Benchmark for Ca3Al2As4 (C2/c)

Density
- calculated, r2SCAN: 3.61 g/cm³
- calculated, r2SCAN+rVV10: 3.66 g/cm³
- calculated, HSE06: 3.6 g/cm³
- calculated, PBEsol: 3.7 g/cm³
- lab: 3.71 g/cm³ (X-ray density, X-ray diffraction)